* pristine monoclinic HfO2(-111), C atom (in C2H6N; bonded to 3 H and N; one of 2 alike) of the adsorbed product of the step Ta(NMe2)5 → Ta(NMe2)4* + NMe2*, coverage 0.76 per nm²: r2SCAN+rVV10 (remark: the product may have lower forms) d_min(C–H) 1.09 Å, longest C–H bond 1.10 Å, bond length d(C-N) 1.45 Å, Δz above the uppermost heavy atom of the adsorbate-free surface 2.1 Å